Crystal	Symmetry	Case	Method	Remark	Result
(10-10) Mg3Y2Au4 surface	P-3m1, no. 164	12.3 Å slab	PET-OMAD-S (machine-learned potential)	doubtful: the cell's symmetry or starting geometry may have kept it from a lower structure	surface energy 1.10 J/m²
(11-20) RuPt2Al4 surface	R-3m, no. 166	10.5 Å slab	DFT-HSE06	-	work function 4.91 eV
BaTiO3	Amm2	As substituting for O (next to 2 Ti), 1 in 24	DFT-r2SCAN	-	net spin moment of the cell 1 μB; largest spin moment on one atom 0.401 μB
Au5In	R32, no. 155	-	DFT-r2SCAN	-	formation energy -0.09 eV per atom